Compound  Symmetry  System  Functional  Remark  Result
Ti4Fe2O  C2/m  +1.5% biaxial strain in the (001) plane  PBE  doubtful  longest distance from Fe to its first shell of neighbours 1.928 Å; strain normal to the (001) plane -1.364 %
NiFe4  C2/m  under biaxial strain of +1.5% in the (100) plane  PBE  -  longest distance from Fe to its first shell of neighbours 2.619 Å; strain normal to the (100) plane -1.434 %
Fe3Mn  C2/m  uniaxial [001] strain of +3%  PBE  -  longest distance from Fe to its first shell of neighbours 2.561 Å; mean transverse strain -0.385 %
FeB  Pnma  uniaxial [100] strain of -3%  PBEsol  -  longest distance from Fe to its first shell of neighbours 2.121 Å; mean transverse strain 1.142 %
AlFe3Mo3Ge  Pm  under biaxial strain of +0.8% in the (010) plane  PBE  -  longest distance from Fe to its first shell of neighbours 2.874 Å; strain normal to the (010) plane -0.541 %
Ni7Co2Fe3  Amm2  uniaxial [001] strain of +1%  PBEsol  -  longest distance from Fe to its first shell of neighbours 2.509 Å; mean transverse strain -0.287 %
NiCoFe  Imm2  under biaxial strain of +1% in the (001) plane  PBE  -  longest distance from Fe to its first shell of neighbours 2.535 Å; strain normal to the (001) plane -0.671 %
NiCoFe2B4  Pm  under biaxial strain of +1% in the (001) plane  PBE  -  longest distance from Fe to its first shell of neighbours 2.176 Å; strain normal to the (001) plane -1.242 %
FeNi  Fmmm  uniaxial [100] strain of +2%  PBEsol  -  longest distance from Fe to its first shell of neighbours 2.651 Å; mean transverse strain -0.619 %
Mn2FePd3  Cmmm  +3.6% shear strain between [100] and [001]  LDA  doubtful  longest distance from Fe to its first shell of neighbours 2.676 Å
marcasite-type FeSe2  Pnnm  +1.2% uniaxial strain along [010]  PBE  doubtful  longest distance from Fe to its first shell of neighbours 2.387 Å; mean transverse strain -0.161 %
ordered FeSe0.75Te0.25  Pmm2  under biaxial strain of +2% in the (001) plane  PBEsol  -  longest distance from Fe to its first shell of neighbours 2.596 Å; strain normal to the (001) plane -1.397 %
Ni2FeMoP2  Amm2  under biaxial strain of -1% in the (001) plane  PBEsol  -  longest distance from Fe to its first shell of neighbours 2.713 Å; strain normal to the (001) plane 1.007 %
FePt3  Cmmm  under biaxial strain of +1.5% in the (001) plane  PBEsol  -  longest distance from Fe to its first shell of neighbours 2.757 Å; strain normal to the (001) plane -1.128 %
Lu2FeCoC2  Pmmm  -1.2% biaxial strain in the (100) plane  PBEsol  -  longest distance from Fe to its first shell of neighbours 1.780 Å; strain normal to the (100) plane 0.379 %
FeNa2O4  Cmcm  under biaxial strain of -0.8% in the (001) plane  PBE  -  longest distance from Fe to its first shell of neighbours 1.665 Å; strain normal to the (001) plane 0.562 %
NiFeMn  Cm  uniaxial [010] strain of -1.5%  PBE  -  longest distance from Fe to its first shell of neighbours 2.537 Å; mean transverse strain 0.292 %
NiFeB2  P21/m  uniaxial [001] strain of +1.6%  PBEsol  -  longest distance from Fe to its first shell of neighbours 2.126 Å; mean transverse strain -0.603 %
MnFe2Pt3Ni6  Pmm2  +3.6% biaxial strain in the (100) plane  PBEsol  -  longest distance from Fe to its first shell of neighbours 2.667 Å; strain normal to the (100) plane -4.289 %
ordered FeGa1.5Al1.5  P2/m  under biaxial strain of +1.5% in the (001) plane  PBE  -  longest distance from Fe to its first shell of neighbours 2.784 Å; strain normal to the (001) plane -1.024 %
Fe3MnB4  Pm  under biaxial strain of +2% in the (001) plane  PBEsol  -  longest distance from Fe to its first shell of neighbours 2.207 Å; strain normal to the (001) plane -2.248 %